formula & space group & case & theory & remark & result \\
\hline
solid Rh & Fm-3m & etch reaction Rh(s) + Hhfac(g) → Rh(hfac)(g) + 0.5 H2(g) & rev-vdW-DF2//r²SCAN+rVV10 & only r2SCAN+rVV10 has a lab check's verdict; a structure isn't fully relaxed; another spin state is close in energy & overall reaction energy per atom removed 3.85 eV \\
a-InGaZnO₄ (cooling rate 3 K/ps) & - & O atom (bonded to 2 In and 1 Zn; 2.39 Å from the defect) at interstitial H (charge -1; as H on metal; nearest metals Zn at 1.5 Å, Ga at 2.5 Å, Ga at 2.7 Å, In at 2.9 Å and Ga at 3.0 Å) & r2SCAN & not checked against measurements; a learned potential made the glass; usually not the lowest form at this charge; includes a lasting rearrangement of the glass; without the cell's charged background, about 0.2 eV higher per unit of positive charge; with the core hole its sign may differ & initial-state ΔBE(O 1s) vs. the O mean in the defect-free film -0.48 eV; initial-state chemical shift of the O 1s XPS binding energy from the same atom's defect-free value -0.36 eV \\
Ga₂O₃ (amorphous) & - & H atom (neighbours Ga at 1.56 Å (which has 3 O), Ga at 1.92 Å (4 O); nearest O at 2.17 and 2.56 Å) at an O vacancy holding one H (charge +1; as H on metal; the missing O was bonded to 4 Ga; nearest metals Ga at 1.8 Å, Ga at 2.1 Å, Ga at 2.2 Å, Ga at 2.3 Å and Ga at 3.4 Å) & r2SCAN & such values missed their lab check, which had only other elements; a learned potential made the glass & ²H QCC (C_Q) 0.085 MHz; EFG asymmetry parameter η 0.32 \\
free pair of neutral cobalt and antimony atoms & - & lowest-energy electronic state found & scalar-relativistic r²SCAN & - & ε_HOMO(R = 0.7 Å) -5.46 eV; ε_HOMO(R = 0.8 Å) -5.71 eV; ε_HOMO(R = 0.9 Å) -5.87 eV; ε_HOMO(R = 1 Å) -5.18 eV; ε_HOMO(R = 1.1 Å) -5.37 eV; ε_HOMO(R = 1.2 Å) -4.82 eV \\
gaseous SiCl2Br2 & - & name: dibromodichlorosilane & binary-encounter-Bethe (BEB) theory on Hartree-Fock orbitals with an ωB97M-V threshold & not checked against measurements & total electron-impact ionization cross section Q_ion(12 eV) 0.156 Å²; total electron-impact ionization cross section Q_ion(15 eV) 1.90 Å²; total electron-impact ionization cross section Q_ion(20 eV) 5.90 Å²; total electron-impact ionization cross section Q_ion(30 eV) 11.1 Å²; total electron-impact ionization cross section Q_ion(50 eV) 15.1 Å²; total electron-impact ionization cross section Q_ion(70 eV) 15.6 Å² \\
the gas-phase reaction CF2CCHC(CF2)OH → CF2CCC(CF2)OH + H & - & - & RPBE//PBE0-D3(BJ) & not checked against measurements & enthalpy of reaction at 298 K 343.3 kJ/mol \\
otherwise bare Si(001)-(2×1) strained −1.5% in plane & - & reaction GeH3* → GeH2* + H* (decomposition of an adsorbed fragment; the group's H moves to a surface Si atom that is three or more bonds from its site, and its Ge atom bonds to a surface Si atom that is bonded to its site) at the two atoms of one dimer (Si-GeH3 and Si-H), 2.29 nm² simulation cell & transition-state theory on HSE06-D3(BJ)//r²SCAN+rVV10 & r2SCAN+rVV10 missed its lab check on barriers; a bare dimer is flat rather than buckled in some state; a lower path may exist; its electronic state is in doubt; other bonds change too; the path was followed in a higher electronic state & log₁₀ of the first-order rate constant for barrier crossing at 400 °C, in s⁻¹ 5.8; log₁₀ of the first-order rate constant for barrier crossing at 600 °C, in s⁻¹ 7.3; log₁₀ of the first-order rate constant for barrier crossing at 800 °C, in s⁻¹ 8.3; log₁₀ of the first-order rate constant for barrier crossing at 1000 °C, in s⁻¹ 8.9 \\
gaseous SnMe3Et & - & name: ethyltrimethyltin & ωB97X-D3(BJ) & - & Hirshfeld charge q(Sn) 0.51 e; net Hirshfeld charge of each methyl (CH3) ligand -0.13 e; ethyl ligand charge (Hirshfeld) -0.12 e \\
gas-phase dissociative electron attachment e⁻ + Mg(allyl)2 → Mg(allyl) + allyl⁻ & - & - & CCSD(T)//ωB97X-D3(BJ) & not checked against measurements & thermodynamic threshold energy at 0 K 1.76 eV \\
gaseous Y(MeCp)2 & - & name: bis(methylcyclopentadienyl)yttrium & r²SCAN-D4//ωB97X-D3(BJ) & not checked against measurements & vertical IP 4.68 eV; adiabatic ionisation potential (AIP) 4.65 eV; EA_vert 0.35 eV; AEA 0.43 eV; vertical detachment energy of the anion 0.45 eV \\
gaseous Ge(mmp)2 & - & mmp: 1-methoxy-2-methyl-2-propoxo & PBE0-D3(BJ) & - & dipole moment of the molecule, μ 1.61 D; HOMO energy level -5.94 eV; calculated E_LUMO − E_HOMO 5.73 eV; ZPE 836.7 kJ/mol; S°_298 577 J/(mol K); strongest IR band position (harmonic) 1209 1/cm \\
wurtzite ZnO & P63mc & Si on Zn's site, charge +2, no free-carrier scattering, 1e20 defects/cm³ & PBEsol (partly with r²SCAN force constants) + T-matrix and Boltzmann transport & the same calculation in r2SCAN missed its lab check on dopants that give free carriers; the defect's scattering is probably a little low & mean defect scattering rate of 1.5 THz phonons 1.8 ns⁻¹; mean defect scattering rate of 2 THz phonons 6.2 ns⁻¹; mean defect scattering rate of 3 THz phonons 63 ns⁻¹; mean defect scattering rate of 4 THz phonons 78 ns⁻¹ \\
gas-phase dissociation InMe⁺ → In + CH3⁺ & - & - & ωB97M-V//ωB97X-D3(BJ) & not checked against measurements & fragmentation energy at 0 K 4.55 eV \\
polar orthorhombic (Pca21) Hf0.5Zr0.5O2 with N on 3.12% of the anion sites and compensating vacancies on 1.56% of the O sites & - & (001) film at 0% biaxial strain, one quasi-random Hf16Zr16O61N2 cell & LDA & not checked against measurements & cell parameter a 5.194 Å; b lattice parameter 4.999 Å; unit-cell dimension along the c axis 5.032 Å \\
InAs (indium arsenide) & F4̄3m, No. 216 & As-site Te at the (111) ISF, net charge +1 e & PBEsol on rescaled r²SCAN geometries (VASP) & not checked against measurements; uncertain by about 0.005 eV from the potential step across the fault & dopant segregation energy at the site closest to the fault plane, taken from the side of the polar fault with the lower dopant energy, negative values meaning segregation is favored -0.005 eV; minimum segregation energy over sites near the planar fault, for the side of the polar fault on which the defect has the lower energy, negative if bound to the fault -0.009 eV \\
otherwise H-covered 3C-SiC(001)-2×1 & - & band of the Si-C stretch of CH bonded to C and Si (mixed with the motion of the slab's own bonds; 2 modes per cell) at the reacting site after the step C2H2(g) → C2H2* (at the two atoms of one dimer (bare Si and bare Si)), slab model with a cell area of 1.5 nm² & r²SCAN+rVV10 & not checked against measurements; the product may have lower forms; less sure, as it couples to atoms that were held & IR band intensity per simulation cell (electric field along the surface normal) 11 km/mol \\